Computed values

Compound, Space group, System, Functional, Remark, Result
"m-ZrO2(001), clean surface", -, "etch step NF3(g) → F (on 2 Zr) + NF2 (near the surface, with no covalent bond to it) (NF3 breaking its N-F bond), 1.07 nm² cell", HSE06-D3(BJ)//r²SCAN+rVV10, "not checked against measurements; the surface is metastable, as it has a lower form", adsorption energy of the unreacted molecule (negative = exothermic) -0.23 eV; E(product) − E(separated reactants) -1.01 eV
TiAlN2, "I41/amd, #141", "one Ar atom captured by the Ti monovacancy, Ar next to 6 N and 7 Ti and 5 Al, one Al atom moved from its own site to a site of Ti", RPBE on rescaled r²SCAN geometries, "not checked against measurements; the small cell strains the interstitial, raising its energy; the lone vacancy reconstructs, with one Al atom moved from its own site to a site of Ti", "binding energy E_b between the vacancy and the Ar interstitial (zero-point vibrations omitted, positive if binding is favourable) 4.83 eV; E_b(Ar–vacancy) for interstitial Ar (positive = bound, incl. r²SCAN ZPE) 4.83 eV"
amorphous HfO2 with a surface OH density of 6.7 nm⁻², -, "C atom (bonded to 3 H and C; one of 2 alike) of intact adsorbed SiH3(NEt2), coverage 0.84 per nm²", r²SCAN ΔSCF on r²SCAN+rVV10 geometries, "its lab check passed, but had no case like this; one small patch, and a learned potential made the glass", BE(C 1s) relative to E_vac of the surface prior to adsorption (single-line experimental calibration) 289.45 eV
Si–O bond cleavage by aqueous H2PO4⁻ at Si(OH)2-O in the Si(OH)2O(SiH2O) ring (a cluster model of strained SiO2), -, "3 further explicit waters, etchant at 1 mol/L, associative path", ωB97M-V/C-PCM//B3LYP-D4, this method missed its lab check, "ΔG of the reactant complex vs. separated reactants (25 °C) -8.8 kJ/mol; Gibbs free energy of the first transition state (Si-O bond formation) relative to the separated reactants at 25 °C -3.6 kJ/mol; ΔG_IM relative to the sum of the isolated reactants (adduct intermediate, T = 25 °C) -24.4 kJ/mol; ΔG of TS2 vs. separated reactants (Si–O cleavage, 25 °C) -19.0 kJ/mol; free energy of the product complex with respect to the isolated reactants at 25 °C -104.8 kJ/mol"
V2AlC, "P63/mmc, #194", Cr_i diffusion, RPBE on r²SCAN geometries, -, Cr magnetic moment in the lowest-energy configuration 0.44 Bohr magnetons
"near-interfacial V_O defect with one S atom added, a-HfO2 on a-In2O3", -, 2.0 Å into the amorphous HfO2 from interface 1, HSE06, one site in one model; includes a wider rearrangement of the stack; this method missed its lab check, Fermi level above the amorphous In2O3 VBM at which charge states +6 and +2 have equal formation energy 1.96 eV
amorphous InGaZnO4 surface with 6.9 OH groups per nm², -, "band of the antisymmetric Sn-C stretch of CH3 bonded to Sn (one mode per cell) at the reacting site after the step O-SnMe3* + H2O → O-SnMe2(OH)* + CH4 (earlier: SnMe4 binds at O-H and loses Me as CH4), 1.2 nm² cell", r²SCAN+rVV10, "one small patch, and a learned potential made the glass; the product may have lower forms", average length of the stretching bonds 2.128 angstrom; longitudinal interatomic force constant (Cartesian IFC) of the bond 11.3 eV/Å²
gaseous Mo(OH), -, name: hydroxomolybdenum, G0W0@ωB97X-D3(BJ)//ωB97X-D3(BJ), not checked against measurements, "binding energy of occupied level 1, counted from the highest, with levels of like energy grouped 7.6 eV; binding energy of occupied level 2, counted from the highest, with levels of like energy grouped 7.7 eV; binding energy of occupied level 3, counted from the highest, with levels of like energy grouped 8.3 eV; binding energy of occupied level 4, counted from the highest, with levels of like energy grouped 8.7 eV; binding energy of occupied level 5, counted from the highest, with levels of like energy grouped 10.9 eV; binding energy of occupied level 6, counted from the highest, with levels of like energy grouped 11.4 eV"
amorphous Ga-Zn oxide (Ga:Zn = 5:1), -, "O atom (bonded to 3 Ga; 2.72 Å from the defect) at an O vacancy (charge 0; the missing O was bonded to 3 Ga; nearest metals Ga at 1.5 Å, Ga at 1.7 Å, Ga at 2.9 Å, Ga at 3.0 Å and Zn at 3.5 Å)", r2SCAN, not checked against measurements; a learned potential made the glass; with the core hole its sign may differ, "initial-state chemical shift of the O 1s binding energy from its mean in the defect-free film 0.59 eV; ΔE_B(O 1s, initial state) with respect to the same site in the defect-free cell 0.27 eV"
W, "Im-3m, #229", "substitutional-interstitial Al-O pair (Al on the W site), 108-site supercell", PBEsol on rescaled r²SCAN geometries, "not checked against measurements; the interaction reaches far, so further shells and periodic images may matter; only an order of magnitude, with no vibrational entropy", "log₁₀ K_pair at 100 °C (dilute-limit equilibrium ratio of pair concentration to the product of isolated-solute concentrations, all per host atom) 17.7; log₁₀ K_pair at 400 °C (dilute-limit equilibrium ratio of pair concentration to the product of isolated-solute concentrations, all per host atom) 9.8"
product complex of the gas-phase reaction MoO2(acac)2 + Si(NH2)3 → MoO(acac)2 + Si(O)(NH2)3, -, "doublet; second reactant: a molecular model of a K centre, which is a threefold Si with an unpaired electron; surface modeled: silicon nitride; acac: acetylacetonate", ωB97X-D3(BJ) (ωB97X-V for some structures), -, entropy change from the isolated reactants at 298 K and 1 bar -198.0 J/(mol K)
Si2N2O (amorphous), -, "reaction Si-O + CH3OH → Si-OCH3 + H-O of one molecule with one Si-O bond, at the bond with the lowest transition state found", r²SCAN+rVV10, "barely checked against measurements; a learned potential made the glass; probably about 0.2 eV too low, to judge by coupled cluster on molecules; the attacked bond doesn't fully break", E_a (from the molecule's lowest state next to the bond) 0.58 eV
SiHCl3 on bare La2O3(0001) in its hexagonal polymorph, -, "coverage 0.83 per nm², intact", ωB97M-V//r²SCAN+rVV10, "not checked against measurements; at best metastable, as a reacted form is lower in r2SCAN+rVV10", "electronic adsorption energy ΔE_ads, exothermic negative -1.60 eV"
gas-phase oxidative addition Cu(acac) + N2H4 → Cu(acac)(NH2)2, -, acac: acetylacetonate, ωB97X-D3(BJ), -, ΔS of reaction at 1 bar and 298 K -170.1 J/(mol K); ΔZPE_rxn 0.7 kJ/mol
α-quartz SiO2, "P3221, #154", "Na-N pair (Na_i–N_O), charge +1, spin 1/2, about C1 symmetry, nucleus: O with 2 Si at 1.61 Å, 2.67 Å from the atom with the most spin", DD-PBE0 on HSE06 geometries, -, ¹⁷O Fermi contact term -11.6 MHz; ¹⁷O dipolar hyperfine coupling T (A∥ = a_iso + 2T) -3.70 MHz; oxygen-17 quadrupole coupling constant (QCC) -5.41 MHz; Voronoi spin population of the atom 0.019 electrons
diamond cubic Si, Fd-3m, "In on Si's site next to Se on Si's site, charge 0, spin 1/2, about C3v symmetry, nucleus: Si with 4 Si at 2.35 to 2.36 Å, 3.86 Å from the atom with the most spin, mean of 3 alike", r²SCAN on HSE06 geometries, probably depends on the cell's size, Voronoi spin population of the atom 0.010 electrons
interstitial Ru in a-SiCN:H with 21 at.% H, -, mean over cells' lowest sites, r2SCAN, not checked against measurements; the glass is a bond-switching model; charge or spin leaves the guest in some cells; an electronic state is unsure; the guest binds to a flaw of the glass in some cells, (1+/0) level relative to the valence band maximum 0.41 eV
bare Cu2O(111), -, "O atom (bonded to H and C, and to Cu of the surface; donating an H bond to O) of intact adsorbed iPrOH, coverage 0.81 per nm²", r²SCAN+rVV10, "another termination may be more stable; the surface is metastable, as it has a lower form; includes a rearrangement of the slab", d(O–H) 0.98 angstrom; d(O–C) 1.46 angstrom; r(O_ads–Cu_surf) 1.91 angstrom; H···acceptor distance of the hydrogen bond donated to O 1.88 angstrom; z − z(top heavy atom of the adsorbate-free surface) 1.2 angstrom
Ga migration along the Σ5 (210)[001] symmetric tilt grain boundary in fcc Rh, -, -, RPBE, the same calculation in r2SCAN missed its lab check, energy of substitutional Ga relative to the lowest-energy Ga configuration there 0.00 eV; energy of the Ga_Rh–V_Rh pair relative to the most stable Ga state there 1.05 eV; energy difference between the Ga interstitial or interstitialcy and the most stable state of Ga there 0.59 eV
the gas-phase protolysis TaBr2F3 + HF → TaBrF4 + HBr, -, -, ωB97X-D3(BJ), -, ΔS of reaction at 1 bar and 298 K 5.4 J/(mol K); ΔZPE_rxn -4.7 kJ/mol
"a-SiO2 (1 OH per 6 Si, Si36O75H6 supercell)", -, "reaction Si-O + CH3OH → Si-OCH3 + H-O of one molecule with one Si-O bond, at one 1.63 Å bond picked for a low transition state, with the attacked Si bonded to 4 O, and the leaving O to 2 Si at an angle of 138° to the bond", r²SCAN+rVV10, "barely checked against measurements; the glass is a bond-switching model; probably about 0.2 eV too low, to judge by coupled cluster on molecules", E(TS) − E(free molecule) − E(empty glass) 0.10 eV; E_a (from the molecule's lowest state next to the bond) 0.76 eV
beta-Ga2O3, -, "Cd replacing Ga, charge +1, spin 1, on the Ga site with 6 O at a mean 2.00 Å, about Cs symmetry, nucleus: O with 3 Ga at 1.89 to 2.13 Å and 1 Cd at 2.13 Å, 2.99 Å from the atom with the most spin", HSE06, "the sign means little, as η is near 1", oxygen-17 quadrupole coupling constant (QCC) 3.52 MHz; nuclear quadrupole coupling asymmetry η 0.96
the reaction Ru(EtCp)2(g) + Al(CH3)3(g) → RuAl(s) + 14/3 CH3CCH(g) + 11/12 C2H4(g) + 7/6 CH4(g), -, -, optB88-vdW//rev-vdW-DF2, "this method missed its lab check, putting depositions too far uphill", ZPE-uncorrected reaction energy (electronic energies only) 7.15 eV; reaction free energy at 200 °C with each gas at 1 bar 2.98 eV; reaction free energy at 300 °C with each gas at 1 bar 2.19 eV; reaction free energy at 400 °C with each gas at 1 bar 1.42 eV
amorphous In-Zn-O with In:Zn = 1:3, -, "O atom (bonded to 4 Zn; 3.23 Å from the defect) at an O vacancy (charge 0; the missing O was bonded to 1 In and 3 Zn; nearest metals In at 1.7 Å, Zn at 1.8 Å, Zn at 2.1 Å, Zn at 2.5 Å and In at 3.3 Å)", r2SCAN, such values missed their lab check; a learned potential made the glass; it may ionize in a larger cell, C_Q (e²qQ/h) of ¹⁷O 2.32 MHz; asymmetry parameter of the nuclear quadrupole interaction 0.71
the reaction HCOOH* → HCOO* + H* on Ir(111) precovered with 1.9 acac per nm², -, "1.61 nm² cell, acac: acetylacetonate", optB88-vdW//rev-vdW-DF2, the same calculation in rev-vdW-DF2 missed its lab check on clean surfaces' barriers, E_a from the adsorbed reactant 0.36 eV; reverse activation energy relative to the separately adsorbed products 1.01 eV
alpha-Al2O3, -, "O-Ga pair (O_i–Ga_Al), charge +1, spin 1/2, about C1 symmetry, nucleus: O with 1 O at 1.32 Å and 1 Al at 1.77 Å, part of the defect and with the most spin", DD-PBE0 on HSE06 geometries, -, ¹⁷O Fermi contact term -47.8 MHz; ¹⁷O dipolar hyperfine coupling T (A∥ = a_iso + 2T) -103 MHz; oxygen-17 quadrupole coupling constant (QCC) 16.2 MHz; Voronoi spin population of the atom 0.557 electrons
CdTe, -, As replacing Cd, HSE06, a lower state may be missing; a charge may not be stable; a further charge may be stable, lowest stable charge state q -1 e
SiO2 on a 4H-SiC(1-100) substrate, -, C atom (bonded to 4 Si at 1.84 to 1.93 Å; 2.1 Å from the defect's centre; 2.9 Å into the 4H-SiC from the interface) at interstitial H (charge -1; 1.7 Å into the 4H-SiC from the interface) in a stack, r²SCAN ΔSCF on HSE06 geometries, atoms' shifts narrowly missed their lab check; one small model of the interface, C 1s CLS vs. the mean BE inside defect-free 4H-SiC -0.49 eV
"H/Ru(0001) (1 ML, fcc hollow)", -, "Si atom (bonded to 2 F and H, and to 3 Ru of the surface) of intact adsorbed SiF2, coverage 0.99 per nm²", r²SCAN+rVV10, a bond of the surface opens, d(Si–F) 1.59 angstrom; d(Si–H) 1.71 angstrom; minimum Si–Ru bond distance to the substrate 2.31 angstrom; longest adsorbate–surface Si–Ru bond 2.92 angstrom; z − z(top heavy atom of the adsorbate-free surface) 2.1 angstrom
rutile SnO2, P42/mnm, "Al on Sn's site next to Ta on Sn's site, charge +1, spin 1/2, about Cs symmetry, nucleus: Al with 6 O at 1.91 to 2.11 Å, part of the defect, 2.03 Å from the atom with the most spin", PBEsol on HSE06 geometries, the isotropic part lacks core polarization, isotropic ²⁷Al HFCC -14.4 MHz; b(²⁷Al) = (A_∥ − A_iso)/2 0.42 MHz
H_i at the Si3N4/GaN interface for both polarities of GaN, -, "2.7 Å into the amorphous Si3N4 from interface 1, the Ga face, (0001), of GaN against Si3N4, bonded to 1 N at charge +2, bonded to 1 Si at charge -1", TASK, "one site in one model; a metastable level in HSE06; the defect moves or rebonds away from this site; the H stays a proton, with its electrons on the stack's own atoms; the same calculation in HSE06 missed its lab check", (+1/0) charge transition level above the VBM of GaN 2.84 eV
GaAs, "F-43m, #216", "ordered alloy with selenium at a site fraction x = 1/8 on the arsenic sublattice, neutral Ga8As7Se cell of symmetry F-43m, in tension along [111], other stresses relaxed", r2SCAN, -, volumetric strain at a tensile strain of 13.2% 8.6 %; volumetric strain at a tensile strain of 13.8% 9.0 %; volumetric strain at a tensile strain of 14.4% 9.6 %; volumetric strain at a tensile strain of 15% 10.2 %